formula, space group, functional, result
C11H16N2O3, P-1, r²SCAN+rVV10, mean Bader basin volume (C) 8.0 Å³; mean Bader basin volume (H) 6.2 Å³; mean Bader basin volume (O) 17.9 Å³; mean Bader basin volume (N) 13.0 Å³
monoclinic Rb3Ce2CdS6, C2/m, r²SCAN+rVV10, volume 27.8 Å³/atom